Calculated properties

Calculations on Ag$_2$SrSiSe$_4$ (I222) with DFT-r2SCAN (remark: signs depend on the cell's orientation) yield a second-order nonlinear coefficient d$_{14}$ of -3.72 pm/V. Calculations on the strontium bismuth tantalum oxide SrBi$_2$Ta$_2$O$_9$ (Cmc2$_1$) with DFT-r2SCAN (remark: signs depend on the cell's orientation) yield a second-order nonlinear coefficient d$_{33}$ of 3.44 pm/V, a second-order nonlinear coefficient d$_{32}$ of -2.20 pm/V and a second-order nonlinear coefficient d$_{31}$ of -0.10 pm/V. With DFT-r2SCAN, we obtain for the indium tin oxide In$_4$Sn$_3$O$_{12}$ (P1) (remark: signs depend on the cell's orientation) a second-order nonlinear coefficient d$_{23}$ of -0.14 pm/V, a second-order nonlinear coefficient d$_{32}$ of -0.13 pm/V, a second-order nonlinear coefficient d$_{11}$ of -0.08 pm/V and a second-order nonlinear coefficient d$_{13}$ of -0.06 pm/V. With DFT-r2SCAN, we obtain for Hg2CdZnS4 (I-42m) (remark: signs depend on the cell's orientation) a second-order nonlinear coefficient d$_{14}$ of -48.6 pm/V. Calculations on MgIn2Te4 (I-4) with DFT-r2SCAN (remark: signs depend on the cell's orientation) yield a second-order nonlinear coefficient d$_{14}$ of 69.6 pm/V and a second-order nonlinear coefficient d$_{31}$ of -11.7 pm/V. With DFT-r2SCAN, we obtain for AlGaTeO$_6$ (P4$_2$nm) (remark: signs depend on the cell's orientation) a second-order nonlinear coefficient d$_{33}$ of -0.58 pm/V and a second-order nonlinear coefficient d$_{31}$ of 0.34 pm/V. With DFT-r2SCAN, we obtain for AgBi(SeO4)2 (I-4) (remark: signs depend on the cell's orientation) a second-order nonlinear coefficient d$_{31}$ of -6.09 pm/V and a second-order nonlinear coefficient d$_{14}$ of -0.06 pm/V. Calculations on the sodium zinc sulfide Na$_6$ZnS$_4$ (P6$_3$mc) with DFT-r2SCAN (remark: signs depend on the cell's orientation) yield a second-order nonlinear coefficient d$_{33}$ of 5.05 pm/V and a second-order nonlinear coefficient d$_{31}$ of -1.10 pm/V.